Simulation summary

| formula | space group | case | method | remark | result |
|---|---|---|---|---|---|
| YAG (Y3Al5O12) | - | barium incorporated on the yttrium sublattice | DD-RSH-CAM | - | nearest-neighbor Ba-O distance (charge state +1) 2.46 Å; displacement of Ba from the lattice site in charge state +1 0.01 Å; nearest-neighbor Ba-O distance (charge state 0) 2.47 Å; displacement of Ba from the lattice site in charge state 0 0.03 Å; nearest-neighbor Ba-O distance (charge state -1) 2.51 Å; displacement of Ba from the lattice site in charge state -1 0.00 Å |
| HfZrO4 | P21 | Ba on Zr's site, an ordered alloy | r2SCAN | this charge state isn't settled | nearest-neighbor Ba-O distance (charge state +1) 2.45 Å; displacement of Ba from the lattice site in charge state +1 0.43 Å |